Calculated properties

crystal, symmetry, system, theory, remark, surface energy σ [J m⁻²]
(100)-oriented La2O4Zn surface, No. 64, -, r²SCAN, may be polar, 1.98
(0001)-oriented FLi2N2Ta surface, No. 164, -, r²SCAN+rVV10, -, 0.99
(101)-oriented Al4Sb2SeSn surface, No. 121, -, r²SCAN+rVV10, -, 0.77
Al2Ti5N3, R-3m, (10-11) surface, r²SCAN, -, 2.05